At the PBEsol level, a neutral Al vacancy in ZrRuAl [P31m] (27-atom cell) shows a mean density of states in a window of roughly ±0.4 eV centred on E_F of 0.683 states/eV per atom.
According to HSE06, Ti₃CuPt₂ [P4/mmm, no. 123] has a mean density of states in a window of roughly ±0.4 eV centred on E_F of 0.810 states/eV per atom.
According to HSE06, a neutral Si vacancy (10-fold site) in Mn6B2Si [Immm] (36-atom cell) has a mean density of states in a window of roughly ±0.4 eV centred on E_F of 0.341 states/eV per atom, a DOS spin polarization near E_F of -28.06 %, a total spin magnetic moment of the cell of 68.5 μ_B and a maximum local spin moment of 3.207 μ_B.
At the optB88-vdW level, the point defect V(Pt) (q = 0) (site 1 of 3) in Sn₂Pt₃S₃Se₇ [P3m1, no. 156] (45-atom supercell) shows a mean density of states in a window of roughly ±0.4 eV centred on E_F of 0.291 states/eV per atom.
At the HISS level, Ta₃NbRu₄ [P4/mmm, no. 123] shows a mean density of states in a window of roughly ±0.4 eV centred on E_F of 0.564 states/eV per atom.
According to HSE03, the point defect Ti(Hf) (next to 6 N) in Hf₂Nb₂CN₃ [P4/mmm, no. 123] (1 of 8 replaced) has a mean density of states in a window of roughly ±0.4 eV centred on E_F of 0.358 states/eV per atom.
At the vdW-DF3-opt1 level, the point defect W(Zr) in ZrS [P4/nmm, no. 129] (doped with 5% tungsten) shows a mean density of states in a window of roughly ±0.4 eV centred on E_F of 0.541 states/eV per atom.
At the PBEsol level, BaCa3Rh8In4 [R-3m] shows a mean density of states in a window of roughly ±0.4 eV centred on E_F of 0.789 states/eV per atom and a ΔH_mix relative to BaRh₂In (R3̄m) and CaRh₂In (R3̄m) of 9.191 meV atom⁻¹.
At the HISS level, Sc₆RuTe₂ [P31m, no. 157] (remark: doubtful: the cells may differ in a second way, such as a distortion that only some of them made, so their differences needn't come from the stated change) shows a mean density of states in a window of roughly ±0.4 eV centred on E_F of 0.639 states/eV per atom.
According to optPBE-vdW, Sn₃Bi₆SbAs₂ [C2/m, no. 12] has a mean density of states in a window of roughly ±0.4 eV centred on E_F of 0.585 states/eV per atom.
At the r²SCAN level, SrCaPdGa [C2] shows a mean density of states in a window of roughly ±0.4 eV centred on E_F of 0.585 states/eV per atom.
At the PBEsol level, the point defect V(Cu) (q = 0) (site 1 of 4) in Cu₆InSi [Pmm2, no. 25] (32-atom supercell) shows a mean density of states in a window of roughly ±0.4 eV centred on E_F of 0.310 states/eV per atom.
At the optB86b-vdW level, the point defect Al(As) (q = 0) in Nb₄AlC₂As [P6̄m2, no. 187] (32-atom supercell) shows a mean density of states in a window of roughly ±0.4 eV centred on E_F of 0.375 states/eV per atom.
According to r²SCAN, La₃GeN [C2/m, no. 12] has a mean density of states in a window of roughly ±0.4 eV centred on E_F of 0.707 states/eV per atom.
According to LDA, the point defect Vac(Ir) (q = 0) in V₆IrAl [Pm3̄, no. 200] (32-atom supercell) has a mean density of states in a window of roughly ±0.4 eV centred on E_F of 1.143 states/eV per atom.
According to HSE06, Zr substituting for Ta (next to 6 Mo and 2 Ta) in Ta2Mo [P-3m1] (1 in 24) has a mean density of states in a window of roughly ±0.4 eV centred on E_F of 0.814 states/eV per atom.
At the r²SCAN+SOC level, La substituting for Ba (site 1 of 3) in Ba6Ga2O [P21/c] (1 in 24) shows a mean density of states in a window of roughly ±0.4 eV centred on E_F of 0.855 states/eV per atom.
According to HSE06, a neutral Ti vacancy (site 2 of 2) in Ti4TaNb3C8 [C2/m] (48-atom cell) has a mean density of states in a window of roughly ±0.4 eV centred on E_F of 0.212 states/eV per atom.
According to PBEsol, SnGe [R3̄m, no. 166] has a mean density of states in a window of roughly ±0.4 eV centred on E_F of 0.134 states/eV per atom.
At the BEEF-vdW level, the point defect Mn(Cu) (q = 0) (site 1 of 2) in MnAuCu₆ [P6̄m2, no. 187] (24-atom supercell) (remark: not the ground state) shows a mean density of states in a window of roughly ±0.4 eV centred on E_F of 0.468 states/eV per atom, a DOS spin polarization near E_F of -32.12 %, a total spin magnetic moment of the cell of 15.41 μ_B and a maximum local spin moment of 3.704 μ_B.
At the PBEsol level, a neutral N interstitial in V2Mo7 [P-3m1] (36-atom cell) shows a mean density of states in a window of roughly ±0.4 eV centred on E_F of 0.602 states/eV per atom.
According to PBEsol, the point defect Ru(Hf) (15-fold site) in Hf₅Ge₃ [P6₃/mcm, no. 193] (1 of 20 replaced) has a mean density of states in a window of roughly ±0.4 eV centred on E_F of 0.544 states/eV per atom.
At the r²SCAN level, the point defect Cd(Ag) (next to 6 Ag and 6 Co) in Co₅Ag₂Cu [P3m1, no. 156] (doped with 12.5% cadmium) shows a mean density of states in a window of roughly ±0.4 eV centred on E_F of 0.649 states/eV per atom, a DOS spin polarization near E_F of -57.12 %, a total spin magnetic moment of the cell of 36.41 μ_B and a maximum local spin moment of 2.058 μ_B.
At the revTPSS level, IrPt₂PdSi₄ [Pm, no. 6] shows a mean density of states in a window of roughly ±0.4 eV centred on E_F of 0.236 states/eV per atom.